SiO₂(101) (α-cristobalite, 4.9 single silanols/nm²), band of the rock of CH3 bonded to Si (the higher in wavenumber of 2 such; 2 modes per cell) at the reacting site after the step O-H* + SiMe3(NEt2) → O-SiMe2(NEt2)* + CH4, computational cell 1.6 nm² in area | r2SCAN+rVV10 (remark: such values missed their lab check in r2SCAN+rVV10; the product may have lower forms) | harmonic wavenumber (intensity-weighted mean) 840 cm-1
hydroxylated monoclinic HfO2(-111), with 2.3 terminal OH and 2.3 bridging OH per nm², band of the bend of OH bonded to two Hf (the highest in wavenumber of 7 such; one mode per cell) at the reacting site before the step O-H* + O-Hf(OH)3* → (O)2Hf(OH)2* + H2O (earlier: HfCl4 binds at O-H and loses Cl as HCl, then H2O replaces the grafted group's Cl with OH, releasing HCl (three times)), 1.3 nm² cell | PBEsol (remark: such values missed their lab check in r2SCAN+rVV10) | harmonic wavenumber 1152 cm-1
β-Si₃N₄(101̄0) functionalized with NH₂ at 4.5/nm² and NH at 4.5/nm², band of the scissor of NH2 bonded to Hf and Si (mixed with the scissor of NH2 bonded to Si; one mode per cell) at the reacting site after the step N-H* + HfCl4 → N-HfCl3* + HCl, computational cell 1.3 nm² in area | r2SCAN+rVV10 (remark: such values missed their lab check in r2SCAN+rVV10; the product may have lower forms) | harmonic wavenumber 1601 cm-1 | harmonic wavenumber with D in place of H 1179 cm-1
a-InGaZnO₄ with 6.9 surface OH sites per nm², band of the In-O stretch of OH bonded to Ga and In (mixed with the skeletal bend at OH bonded to Ga and In; skeletal bend at Mo bonded to Cl and four O; one mode per cell) at the reacting site before the step O-H* + O-MoO2Cl* → (O)2MoO2* + HCl (earlier: MoO2Cl2 binds at O-H and loses Cl as HCl), computational cell 1.2 nm² in area | r2SCAN+rVV10 (remark: such values missed their lab check in r2SCAN+rVV10; one small patch, and a learned potential made the glass; less sure, as it couples to atoms that were held) | harmonic wavenumber 407 cm-1 | harmonic wavenumber with D in place of H 402 cm-1
Si(100)-(2×1), with one H on each dimer atom, band of the skeletal bend at N bonded to two C and Hf (mixed with the symmetric N-C stretch of CH2 bonded to C and N; rock of CH3 bonded to C; the highest in wavenumber of 3 such; one mode per cell) at the reacting site after the step Si-H* + Hf(NEt2)4 → Si-Hf(NEt2)3* + HNEt2, 1.2 nm² cell | PBEsol (remark: the product may have lower forms) | harmonic wavenumber 551 cm-1